Simulation summary

Formula; Symmetry; Case; Functional; Remark; Mean electron effective mass [electron masses]; expt.
Rb2K2CdBi2; R-3m; +2% biaxial strain in the (10-10) plane, other dimensions held; GGA-PBEsol; doubtful: the gap is so narrow that the bands may be inverted; 0.17; -
Cd4GeSiO8; P2/m; +0.8% biaxial strain in the (010) plane; MGGAC; -; 0.22; -
KNa2YCl6; R3; -; r²SCAN; doubtful; 5.70; -
Mg4ZnSSe4; P1; -3% uniaxial strain along [001], other dimensions held; BLYP; -; 0.20; -
Hf4ZrS6Se4; P3m1; at 0.5 GPa; MVS; -; 0.66; -
Ba2CaSeO6; Fm-3m; -; GGA-PBEsol; -; 0.51; -
alpha-cristobalite SiO2; P41212; +1.5% shear strain between [001] and [110]; GGA-PBEsol; -; 0.54; SiO2 (amorphous): electron mass 0.5 m_e (film, tunnelling effective mass, thermally grown thin oxide, Fowler-Nordheim tunnelling)
MgZnNa4Si2Se8; Amm2; at 1 GPa; r²SCAN; -; 0.24; -